Crystal & Symmetry & Method & Result \\
\hline
Sn$_{5}$Ge$_{4}$Si & I-4, #82 & DFT (LDA) & elastic tensor component C$_{33}$ 94.85 GPa; elastic tensor component C$_{44}$ 47.55 GPa; maximum phonon frequency at Γ (simulation cell) 333.9 cm⁻¹; Voigt-Reuss-Hill Poisson ratio ν$_{VRH}$ 0.227; empirical Vickers hardness estimate 5.804 GPa; polycrystalline P-wave velocity 4.401 km s⁻¹ \\
SnHfSe$_{3}$Te & P3m1, #156 & rVV10 & elastic tensor component C$_{33}$ 37.58 GPa; elastic tensor component C$_{44}$ 8.74 GPa; Voigt-Reuss-Hill Poisson ratio ν$_{VRH}$ 0.275 \\
Mg2LaAs2 & P-3m1 & DFT-PBEsol & elastic tensor component C$_{33}$ 104.8 GPa; elastic tensor component C$_{44}$ 51.06 GPa; direction-averaged ω$_{p}$ 3.397 eV; ω$_{p}$ (basal plane) 4.099 eV; c-axis unscreened plasma energy 1.004 eV; (ρλ)_avg over directions 23.16 10⁻¹⁶ Ω m² \\
Ga$_{3}$ScN$_{3}$As & P3m1, #156 & DFT-PBEsol & elastic tensor component C$_{33}$ 189.8 GPa; elastic tensor component C$_{44}$ 46.34 GPa; Voigt-Reuss-Hill Poisson ratio ν$_{VRH}$ 0.326; polycrystalline P-wave velocity 5.977 km s⁻¹; isotropic aggregate V$_{S}$ 3.035 km s⁻¹; Θ$_{D}$ (elastic) 415.2 K \\
Zn$_{6}$S$_{3}$Se$_{2}$Te & P3m1, #156 & DFT-PBEsol & elastic tensor component C$_{33}$ 130.6 GPa; elastic tensor component C$_{44}$ 24.07 GPa; Voigt-Reuss-Hill Poisson ratio ν$_{VRH}$ 0.308; polycrystalline P-wave velocity 4.627 km s⁻¹; isotropic aggregate V$_{S}$ 2.437 km s⁻¹; Θ$_{D}$ (elastic) 291.2 K \\
AuPO4 & I-4 & DFT-PBEsol & elastic tensor component C$_{33}$ 62.65 GPa; elastic tensor component C$_{44}$ 30.68 GPa; Voigt-Reuss-Hill Poisson ratio ν$_{VRH}$ 0.203; polycrystalline P-wave velocity 4.322 km s⁻¹; isotropic aggregate V$_{S}$ 2.637 km s⁻¹; Θ$_{D}$ (elastic) 373.6 K \\
VCo$_{2}$Si$_{2}$ & I4/mmm, #139 & hybrid DFT (HSE06) & elastic tensor component C$_{33}$ 405.4 GPa; elastic tensor component C$_{44}$ 63.99 GPa; Voigt-Reuss-Hill Poisson ratio ν$_{VRH}$ 0.313; polycrystalline P-wave velocity 7.303 km s⁻¹; isotropic aggregate V$_{S}$ 3.812 km s⁻¹; Θ$_{D}$ (elastic) 556.0 K \\
Na2CuSnCl6 & R3 & DFT-PBEsol & elastic tensor component C$_{33}$ 49.47 GPa; elastic tensor component C$_{44}$ 12.16 GPa; Voigt-Reuss-Hill Poisson ratio ν$_{VRH}$ 0.351; polycrystalline P-wave velocity 3.980 km s⁻¹; isotropic aggregate V$_{S}$ 1.907 km s⁻¹; Θ$_{D}$ (elastic) 223.0 K \\